Fe on Ga's site next to interstitial Be in wurtzite GaN in P63mc (charge +1, spin 2, about Cs symmetry, nucleus: Ga with 4 N at 1.92 to 1.96 Å, 3.23 Å from the atom with the most spin) was studied in r²SCAN on HSE06 geometries, where its ⁶⁹Ga nuclear quadrupole coupling eQV_zz/h equals 4.75 MHz and its Voronoi atomic spin population ρ equals 0.010 electrons.
Within transition-state theory on r²SCAN+rVV10, a single Au adatom on monolayer h-BN under 1.5% of biaxial tension (remark: this method missed its lab check on barriers; only a scale, as the barrier is under 3 kT) is found to have an adatom hop rate per path along the easy diffusion direction at 250 °C of 1.4e+11 s⁻¹ and an adatom hop rate per path along the easy diffusion direction at 400 °C of 2.2e+11 s⁻¹.
An O atom (bonded to 1 Ga and 3 Zn; 2.96 Å from the defect) at an O vacancy (charge +2; the missing O was bonded to 1 Ga and 2 Zn; nearest metals Zn at 2.3 Å, Zn at 2.6 Å, Ga at 2.9 Å, Zn at 3.1 Å and Zn at 3.1 Å) in a-GaZnO (Ga:Zn = 1:2) was studied in HSE06 on r²SCAN geometries (remark: such values missed their lab check; a learned potential made the glass), where its ¹⁷O quadrupolar coupling constant C_Q equals -1.91 MHz.
(CH3)2NNH2 adsorbed on Mo(110) precovered with 10.7 F per nm² (1.12 nm² cell) was studied in RPBE//rev-vdW-DF2 (remark: the same calculation in rev-vdW-DF2 missed its lab check on clean surfaces; the layer rearranges into a higher form than its reference, and a lower one may exist; the layer has a lower arrangement that the search missed), where its adsorption energy (negative values indicate binding) equals -0.81 eV and its adsorption energy difference from the bare surface (positive if weaker) equals -0.20 eV.
Within r²SCAN+rVV10 on rev-vdW-DF2 geometries, an ordered monolayer of the carboxylic acid C12H25NO2 (R-COOH → RCOO* + ½ H2, R = 11-aminoundecyl) on clean W(110) single-crystal surface (surface density 4.04 molecules per nm², 2 in each cell) (remark: this kind of calculation missed its lab check; such changes were mostly too negative; a carboxylate has bent over, and binds through its carbon too) is found to have a work function change upon coating of -2.35 eV.
Ge replacing Zr neighboring Mg replacing Zr (Ge_Zr–Mg_Zr) in monoclinic ZrO₂ (charge -1, spin 1/2, about C1 symmetry, nucleus: Mg with 6 O at 2.07 to 2.32 Å, part of the defect, 2.91 Å from the atom with the most spin) was studied in r²SCAN on HSE06 geometries (remark: this charge is never the stable one; the isotropic part lacks core polarization), where its isotropic hyperfine constant a(²⁵Mg) equals 0.26 MHz and its b(²⁵Mg) = (A∥ − a)/2 equals -0.16 MHz.
the gas-phase dissociation NbCl5(SMe2) → NbCl5 + Me2S was studied in B2GP-PLYP-D3(BJ)//ωB97X-D3(BJ) (remark: not checked against measurements), where its bond strength (BDE, 0 K) equals 0.99 eV.
An O atom (bonded to 3 Ga at 1.84 to 1.97 Å) in amorphous-phase Ga₂O₃ (undefected host, quenched structure no. 6) was studied in HSE06 on r²SCAN geometries (remark: such values missed their lab check; a learned potential made the glass), where its ¹⁷O quadrupolar coupling constant C_Q equals 7.32 MHz.